DFT results

## a-Ga-Zn-O (cation ratio Ga:Zn = 5:1), Ga atom (bonded to 5 O; 2.84 Å from the defect) at interstitial H (charge +1; as a hydroxyl; nearest metals Ga at 2.4 Å, Ga at 2.4 Å, Ga at 2.8 Å, Ga at 3.0 Å and Ga at 3.1 Å)
DFT (r2SCAN) results
remark: not checked against measurements; a learned potential made the glass; without the cell's charged background, about 0.2 eV higher per unit of positive charge; with the core hole its sign may differ
initial-state Ga 1s binding-energy shift (relative to its element's mean in the defect-free film): -0.03 eV
initial-state Ga 1s binding-energy shift (relative to the same atom without the defect): 0.11 eV

## In-Ga-Zn oxide (amorphous, 1:1:4 metal atomic ratio), Ga atom (bonded to 4 O; 2.95 Å from the defect) at an O vacancy (charge +2; the missing O was bonded to 1 Ga and 3 Zn; nearest metals Ga at 1.8 Å, Zn at 2.0 Å, Zn at 2.3 Å, Zn at 2.5 Å and Ga at 2.9 Å)
DFT (r2SCAN) results
remark: not checked against measurements; a learned potential made the glass; without the cell's charged background, about 0.2 eV higher per unit of positive charge; with the core hole its sign may differ
initial-state Ga 1s binding-energy shift (relative to its element's mean in the defect-free film): 0.73 eV
initial-state Ga 1s binding-energy shift (relative to the same atom without the defect): 0.58 eV